Simulation summary

When RuCl₄(a) → RuCl₃(a) + Cl(a) on the Ru(0001) surface with a preadsorbed chlorine density of 5.9 atoms/nm² (surface cell area 1.02 nm²) is calculated with r2SCAN+rVV10//rev-vdW-DF2 (remark: the same calculation in rev-vdW-DF2 missed its lab check on clean surfaces' barriers; the barrier may be too high, as the path starts above the reactants' lowest state; any barrier to entering the layer is left out; only an estimate, as no saddle converged; may be bound too weakly, as this method favours another spin), the transition-state energy referenced to the vapor-phase reactant is -2.55 eV. When the reaction SiHCl3* → SiCl3* + H* on Co/Si-terminated CoSi(100) precovered with 3.4 CH2CHCH2 per nm² (1.17 nm² cell) is calculated with RPBE//rev-vdW-DF2 (remark: the layer rearranges into a higher form than its reference, and a lower one may exist), the transition-state energy referenced to the vapor-phase reactant is 1.21 eV. We ran RPBE//rev-vdW-DF2 on the reaction HI* → H* + I* on Ir(111) precovered with 1.9 (Cp) per nm² (supercell area of 1.61 nm²) (remark: the layer has a lower arrangement that the search missed; counts from the reactant's rearranged layer; the top may be too high, as its layer is in a higher form than the reactant's; any barrier to entering the layer is left out; the saddle is mainly another motion than the bond's breaking) and found that its transition-state energy referenced to the vapor-phase reactant is 0.39 eV. We ran r2SCAN+rVV10//rev-vdW-DF2 on the reaction TaF5* → TaF4* + F* on Si-terminated TaSi2(10-12) precovered with 17.7 Ta per nm² (1.53 nm² cell) (remark: the same calculation in rev-vdW-DF2 missed its lab check on clean surfaces' barriers; the layer has a lower arrangement that the search missed; the surface itself rearranges; a lower path, on which other bonds change too, may exist) and found that its transition-state energy referenced to the vapor-phase reactant is -4.99 eV and its ΔE$_{TS}$ relative to the clean surface (gas-phase reference for both) is -4.49 eV. When the reaction Co(CH2CHCH2)(CO)3* → Co(CO)3* + CH2CHCH2* on Co(0001) is calculated with r2SCAN+rVV10//rev-vdW-DF2 (remark: the same calculation in rev-vdW-DF2 missed its lab check; its magnetic state may differ from rev-vdW-DF2's; it probably has a faster way to split), the transition-state energy referenced to the vapor-phase reactant is -2.61 eV. When the reaction (CH3)2NNH2* → N(CH3)2* + NH2* on Mo(110) precovered with 10.7 NH per nm² (1.12 nm² cell) is calculated with RPBE//rev-vdW-DF2 (remark: any barrier to entering the layer is left out; further bonds break past the saddle), the transition-state energy referenced to the vapor-phase reactant is 1.21 eV. We ran RPBE//rev-vdW-DF2 on the elementary step SiH$_{3}$Cl* → SiH$_{2}$Cl* + H* on CoSi$_{2}$(111) (Si termination) with PF$_{3}$ pre-adsorbed at 1.8 per nm² (supercell area of 1.12 nm²) (remark: any barrier to entering the layer is left out; the saddle is mainly another motion than the bond's breaking; DFT didn't follow the whole path) and found that its transition-state energy referenced to the vapor-phase reactant is 0.80 eV. When the reaction Si$_{2}$Cl$_{6}$* → 2 SiCl$_{3}$* on Si-terminated NiSi$_{2}$(111) precovered with 7.8 Cl per nm² (supercell area of 1.15 nm²) is calculated with RPBE//rev-vdW-DF2 (remark: only an estimate, as no saddle converged), the transition-state energy referenced to the vapor-phase reactant is 2.90 eV. We ran optB88-vdW//rev-vdW-DF2 on the reaction C$_{2}$H$_{2}$* → CHC* + H* on Ru/Si-terminated CsCl-type RuSi(110) precovered with 14.4 Si per nm² (supercell area of 0.97 nm²) (remark: the same calculation in rev-vdW-DF2 missed its lab check on clean surfaces' barriers; the barrier may be too high, as the path starts above the reactants' lowest state; the surface itself rearranges; the barrier may be too low, as DFT didn't follow the whole path) and found that its transition-state energy referenced to the vapor-phase reactant is -0.46 eV and its ΔE$_{TS}$ relative to the clean surface (gas-phase reference for both) is 0.03 eV. When the reaction AlH3(N(CH3)3)* → AlH3* + N(CH3)3* on Al-terminated Al3Ta(110) precovered with 7.2 Cl per nm² (supercell area of 1.4 nm²) is calculated with RPBE//rev-vdW-DF2 (remark: the layer has a lower arrangement that the search missed; the surface itself rearranges; may include a further rebuilding of the surface; further bonds break past the saddle), the transition-state energy referenced to the vapor-phase reactant is 0.66 eV and the ΔE$_{TS}$ relative to the clean surface (gas-phase reference for both) is 0.96 eV. When *RhCl(CO)$_{2}$ → *Rh(CO)$_{2}$ + *Cl on CH$_{3}$*-precovered Rh(111), 6.0 CH$_{3}$* nm⁻² (supercell area of 1.01 nm²) is calculated with r2SCAN+rVV10//rev-vdW-DF2 (remark: the same calculation in rev-vdW-DF2 missed its lab check on clean surfaces' barriers; the layer rearranges into a higher form than its reference, and a lower one may exist; the search may have missed a lower arrangement of the layer; any barrier to entering the layer is left out; the slab's lower magnetic state isn't used), the transition-state energy referenced to the vapor-phase reactant is -2.96 eV. When the reaction SiFI3* → SiFI2* + I* on Si-terminated ZrSi2(021) (axes c < a < b) is calculated with RPBE//rev-vdW-DF2 (remark: the saddle is mainly another motion than the bond's breaking), the transition-state energy referenced to the vapor-phase reactant is 0.33 eV. When the reaction SiCl4* → SiCl3* + Cl* on Si-terminated PtSi(011) (axes b < a < c) precovered with 5.7 Cl per nm² (supercell area of 1.58 nm²) is calculated with RPBE//rev-vdW-DF2 (remark: the barrier may be too high, as the path starts above the reactants' lowest state; the saddle has no imaginary mode on a rigid slab; the layer rearranges into a higher form than its reference, and a lower one may exist), the transition-state energy referenced to the vapor-phase reactant is 3.63 eV and the ΔE$_{TS}$ relative to the clean surface (gas-phase reference for both) is 2.60 eV. We ran optB88-vdW//rev-vdW-DF2 on the reaction Si3H8* → SiH3SiHSiH3* + H* on Si-terminated C54-TiSi2(111) precovered with 8.8 Br per nm² (1.36 nm² cell) (remark: the same calculation in rev-vdW-DF2 missed its lab check on clean surfaces' barriers; the layer has a lower arrangement that the search missed; the surface itself rearranges; counts from the reactant's rearranged layer; the top may be too high, as its layer is in a higher form than the reactant's; the search may have missed a lower arrangement of the layer; may include a further rebuilding of the surface; the layer is metastable) and found that its transition-state energy referenced to the vapor-phase reactant is 1.69 eV. We ran RPBE//rev-vdW-DF2 on the reaction TiI4* → TiI3* + I* on Al-terminated γ-TiAl(110) precovered with 8.8 CH3 per nm² (supercell area of 1.37 nm²) (remark: the layer has a lower arrangement that the search missed; the surface itself rearranges; may include the slab's own magnetism; counts from the reactant's rearranged layer; the search may have missed a lower arrangement of the layer; may include a further rebuilding of the surface; the layer is metastable; any barrier to entering the layer is left out; DFT didn't follow the whole path) and found that its transition-state energy referenced to the vapor-phase reactant is 1.03 eV. We ran optB88-vdW//rev-vdW-DF2 on the reaction Cu(P(CH3)3)(Cp)* → Cu(P(CH3)3)* + (Cp)* on Al-terminated θ-CuAl2(001) precovered with 21.9 Cu per nm² (1.83 nm² cell) (remark: the same calculation in rev-vdW-DF2 missed its lab check on clean surfaces' barriers; the layer has a lower arrangement that the search missed; the saddle has no imaginary mode on a rigid slab; the layer is metastable) and found that its transition-state energy referenced to the vapor-phase reactant is -2.74 eV and its ΔE$_{TS}$ relative to the clean surface (gas-phase reference for both) is -0.83 eV. We ran optB88-vdW//rev-vdW-DF2 on H$_{2}$* → 2 H* on the (112) facet of tetragonal WSi$_{2}$, Si-terminated and precovered with 12.1 O per nm² (supercell area of 1.24 nm²) (remark: the same calculation in rev-vdW-DF2 missed its lab check on clean surfaces' barriers; the barrier may be too high, as the path starts above the reactants' lowest state; the surface itself rearranges; the layer rearranges into a higher form than its reference, and a lower one may exist; may include a further rebuilding of the surface) and found that its transition-state energy referenced to the vapor-phase reactant is 0.88 eV and its ΔE$_{TS}$ relative to the clean surface (gas-phase reference for both) is 0.25 eV. When AlCl₃* → AlCl₂* + Cl* on a NiAl(110) slab (Al/Ni-terminated) with a preadsorbed EtCp coverage of 3.0 nm⁻² (surface cell area 1.64 nm²) is calculated with optB88-vdW//rev-vdW-DF2 (remark: the same calculation in rev-vdW-DF2 missed its lab check on clean surfaces' barriers; any barrier to entering the layer is left out), the transition-state energy referenced to the vapor-phase reactant is -0.96 eV. When the dissociation of adsorbed SiF$_{4}$ into adsorbed SiF$_{3}$ and adsorbed F on the Si-terminated (110) surface of Mo$_{3}$Si precovered with 14.8 F per nm² (supercell area of 1.35 nm²) is calculated with optB88-vdW//rev-vdW-DF2 (remark: the same calculation in rev-vdW-DF2 missed its lab check on clean surfaces' barriers; the layer has a lower arrangement that the search missed; the barrier may be too high, as the path starts above the reactants' lowest state; the surface itself rearranges; counts from the reactant's rearranged layer; the top may be too high, as its layer is in a higher form than the reactant's; may include a further rebuilding of the surface), the transition-state energy referenced to the vapor-phase reactant is 2.21 eV and the ΔE$_{TS}$ relative to the clean surface (gas-phase reference for both) is 1.84 eV. We ran r2SCAN+rVV10//rev-vdW-DF2 on the reaction Ru(chd)(CO)3* → Ru(CO)3* + chd* on Al-terminated RuAl(100) precovered with 14.9 Al per nm² (1.61 nm² cell, chd: 1,3-cyclohexadiene) (remark: the same calculation in rev-vdW-DF2 missed its lab check on clean surfaces' barriers; the layer is metastable; DFT didn't follow the whole path) and found that its transition-state energy referenced to the vapor-phase reactant is -1.00 eV. We ran rev-vdW-DF2 on the reaction Ni(EtCp)2* → Ni(EtCp)* + (EtCp)* on Ni/Si-terminated NiSi(111) precovered with 5.2 Cl per nm² (1.54 nm² cell) (remark: this method missed its lab check on clean surfaces' barriers; the layer rearranges into a higher form than its reference, and a lower one may exist; the search may have missed a lower arrangement of the layer; a lower path may have been missed; any barrier to entering the layer is left out; DFT didn't follow the whole path; the saddle is mainly another motion than the bond's breaking) and found that its transition-state energy referenced to the vapor-phase reactant is -0.25 eV. We ran rev-vdW-DF2 on Si$_{2}$H$_{6}$* dissociation into SiH$_{3}$SiH$_{2}$* and H* on the Si-terminated (112) surface of tetragonal MoSi$_{2}$ with 5.6 preadsorbed I atoms per nm² (supercell area of 1.24 nm²) (remark: this method missed its lab check on clean surfaces' barriers; the barrier may be far too high, as the path may not begin at the reactant's lowest pose; the surface itself rearranges; the layer rearranges into a higher form than its reference, and a lower one may exist; the search may have missed a lower arrangement of the layer) and found that its transition-state energy referenced to the vapor-phase reactant is 0.40 eV and its ΔE$_{TS}$ relative to the clean surface (gas-phase reference for both) is 0.37 eV. We ran r2SCAN+rVV10//rev-vdW-DF2 on the elementary step Ti(CH$_{3}$)Cl$_{3}$* → Ti(CH$_{3}$)Cl$_{2}$* + Cl* on Al$_{3}$Ti(110) (Al termination) with CH$_{3}$ pre-adsorbed at 7.1 per nm² (supercell area of 1.4 nm²) (remark: the same calculation in rev-vdW-DF2 missed its lab check on clean surfaces' barriers; the layer has a lower arrangement that the search missed; the surface itself rearranges; the layer rearranges into a higher form than its reference, and a lower one may exist; the search may have missed a lower arrangement of the layer; the layer is metastable; a lower path may have been missed; only an estimate, as no saddle converged) and found that its transition-state energy referenced to the vapor-phase reactant is 1.28 eV. We ran RPBE//rev-vdW-DF2 on the reaction Al(Me-amd)I2* → Al(Me-amd)I* + I* on Al/Ir-terminated IrAl(110) (Me-amd: N,N'-dimethylacetamidinate) (remark: the barrier may be too low, as DFT didn't follow the whole path) and found that its transition-state energy referenced to the vapor-phase reactant is -0.41 eV.